S₂Se₅TeZr₄ (P3m1, No. 156)
functional: r²SCAN
DOS within ~0.4 eV of E_F: 0.217 states/eV per atom

BCo₃FeY (P6/mmm, No. 191)
functional: optB88-vdW
DOS within ~0.4 eV of E_F: 0.946 states/eV per atom
spin polarization around the Fermi energy: -30.10 %
maximum atom-resolved spin moment: 2.499 μ_B
measured: ordered moment = 1.9 μB (for Fe, 300 K, 2c site, neutron diffraction)